Computed values

Within r²SCAN on HSE06 geometries, the vacancy-Si pair (V_{C}–Si_{C}) in cubic diamond (C) (charge +1, spin 1/2, about C2h symmetry, nucleus: C with 4 C at 1.54 to 1.56 Å, 1.54 Å from the atom with the most spin, mean of 2 alike) (remark: in a test radical the isotropic part was over 25% off the all-electron value) is found to have an isotropic ¹³C hyperfine coupling constant of -6.54 MHz and a b(¹³C) (where A∥ = a + 2b) of 0.89 MHz.

Within r²SCAN on HSE06 geometries, the Sc-P pair (Sc_{Si}–P_{Si}) in 4H-SiC in P6_3mc (4H polytype, charge +1, spin 1/2, on the quasi-cubic site of Si and the quasi-cubic site of Si, about C1 symmetry, nucleus: C with 3 Si at 1.86 to 1.88 Å and 1 Sc at 2.15 Å, with the most spin) (remark: in a test radical the isotropic part was over 25% off the all-electron value) is found to have an isotropic ¹³C hyperfine coupling constant of 82.0 MHz and a b(¹³C) (where A∥ = a + 2b) of 47.5 MHz.